gas-phase reaction AsH3 → AsH2 + H by ωB97M-V//PBE0-D3(BJ) -> BDE at 298 K 306.4 kJ/mol, Gibbs free energy of reaction at 298 K and 1 bar 271 kJ/mol, Gibbs free energy of reaction at 500 K and 1 bar 247 kJ/mol, Gibbs free energy of reaction at 700 K and 1 bar 222 kJ/mol